Computed values

We ran HSE06 ΔSCF on r²SCAN geometries on an In atom (neighbours O at 2.06, 2.13, 2.14, 2.19 and 2.22 Å; nearest metal Ga at 3.00 Å; 3.96 Å from the defect) at an O vacancy (charge +2; the missing O was bonded to 3 In and 1 Ga; nearest metals In at 1.7 Å, Ga at 2.5 Å, In at 2.5 Å, In at 2.6 Å and Zn at 3.0 Å) in low-density amorphous InGaZnO4 (5.53 g/cm³) (remark: not checked against measurements; a learned potential made the glass; includes a lasting rearrangement of the glass; without the cell's charged background, about 0.2 eV higher per unit of positive charge) and found that its In 3d binding energy relative to the average for indium in the defect-free film is 0.21 eV.